Computed values

Formula, Case, Functional, Remark, "mid-film polar off-centering as a proportion of bulk, measured along the bulk off-centering direction [%]", Absolute in-plane polar displacement of the cations with respect to the anions at mid-film [Å]
free-standing (011) slab of polar orthorhombic (Pca21) ZrO2 with 8 cation layers, "polar axis along c, 3 O replaced by NH on each surface per 38 Å² cell", r²SCAN+rVV10, not checked against measurements, 31, 0.091